Simulation summary

At the r2SCAN+rVV10 level, trigonal ZrVAt₆ (space group P3̄1m) shows an energy above the hull (EAH) of 0.0 meV per atom, a D_calc of 7.26 g/cm^3 and a formation enthalpy with spin-orbit coupling of -0.594 eV per atom.
At the r²SCAN level, orthorhombic BaAgAu₁₀ (space group Pmmm) shows a bare plasma frequency ω_pl of 4.74 eV, a √⟨v_F²⟩ of 8.41 ×10⁵ m/s, a product of electrical resistivity ρ and carrier mean free path λ of 19.5 ×10⁻¹⁶ Ω m², a ħω_p,min of 4.06 eV, a largest principal plasma frequency of 5.43 eV and a resistivity × MFP along the best axis of 15.5 ×10⁻¹⁶ Ω m².
At the r2SCAN+rVV10 level, monoclinic Fr₆I₂Cl₃ (space group C2/m) shows a calculated band gap including spin-orbit coupling of 0.00 eV.
According to r²SCAN, orthorhombic Ca₂PdCu₂ (space group Immm) has a number of electrons in occupied 4d states per Pd atom of 9.6, a barycentre of the filled part of the Pd 4d band referenced to the Fermi energy of -3.04 eV, a number of electrons in occupied 3d states per Cu atom of 9.8 and a barycentre of the filled part of the Cu 3d band referenced to the Fermi energy of -3.02 eV.
At the r²SCAN level, trigonal SrCd(SO₄)₂ (space group P3̄) shows an energy above the hull (EAH) of 35 meV per atom, a cohesive energy of 4.57 eV per atom and a D_calc of 3.96 g/cm^3.
According to r2SCAN+rVV10, monoclinic C₁₀H₁₆N₂O₃S₄ (space group C2/c) has a Bader partial charge averaged over C sites of 0.05 e, a Bader partial charge averaged over H sites of 0.20 e, a Bader partial charge averaged over O sites of -0.92 e, a Bader partial charge averaged over N sites of -0.75 e and a Bader partial charge averaged over S sites of 0.14 e.
At the r²SCAN level, PdAuZn4 (space group C2/m) shows an elastic modulus c11 of 177 GPa, an elastic modulus c12 of 126 GPa, an elastic modulus c13 of 99.5 GPa, an elastic modulus c22 of 131 GPa, an elastic modulus c23 of 125 GPa and an elastic modulus c33 of 151 GPa.
According to HSE06, monoclinic C₂H₈N₁₀O₄ (space group P2₁/c) has a calculated smallest valence-to-conduction band separation at the same k-point of 4.85 eV and a calculated band gap including spin-orbit coupling of 4.77 eV.
According to r2SCAN+rVV10, monoclinic C₆H₇Br₂NO (space group P2₁/c) has a NN H–O separation of 0.98 Å, a NN C–H separation of 1.08 Å, a NN C–N separation of 1.15 Å, a minimum C–C interatomic distance of 1.48 Å and a NN C–Br separation of 1.93 Å.
According to r²SCAN, monoclinic TaPd₂Pt₈ (space group C2/m) has an unscreened plasma energy of the conduction electrons of 3.28 eV, a minimum unscreened ħω_p over polarizations of 3.06 eV, a plasmonic FOM (−Re ε/Im ε) at 633 nm of 0.61, a solar absorptance at zero transmittance of 29 %, a luminous transmittance T_lum for a 10 nm thin film of 17 % and a width of the hyperbolic region of 0.00 eV.
According to r²SCAN, tetragonal Mg₈In₅Sn (space group I4̄) has an unscreened plasma energy of the conduction electrons of 4.60 eV, a minimum unscreened ħω_p over polarizations of 4.44 eV, a ħω of the lowest plasmon of 11.54 eV, a plasmonic FOM (−Re ε/Im ε) at 633 nm of 1.4, a solar absorptance at zero transmittance of 18 % and a luminous transmittance T_lum for a 10 nm thin film of 16 %.
According to r²SCAN, CaAu2In4 (space group Cmmm) has a V/N of 24.2 Å³ per atom.